Calculated properties

formula & case & theory & remark & passivation reaction energy (negative if exothermic) exchanging atoms with fcc Al and Si (Fermi level at mid-gap of Si) [eV] \\
\hline
Si dangling bond (backed by three O) with Al in place of the Si near the interface of SiO2 on Si(001) & 3.1 Å into the a-SiO$_{2}$ from interface 1 & HISS & one site in one model; a hybrid's energy for a metal is a doubtful reference; not checked against measurements & -1.78 \\